First-principles data

AlNbC2 (R-3m), (11-20) surface, 9.3 Å film by r2SCAN+SOC → theoretical bandgap energy 0.00 eV
CoIr$_2$Mn (I$\bar{4}$m2, tetragonal) by GGA-PBEsol → theoretical bandgap energy 0.00 eV
(010) Ga$_2$In$_2$P$_3$As surface (Cm, monoclinic), film 10.1 angstroms in thickness by HSE06 hybrid DFT → theoretical bandgap energy 2.04 eV
Rh3Ga2Al2 (R-3m) by HSE06 hybrid DFT → theoretical bandgap energy 0.00 eV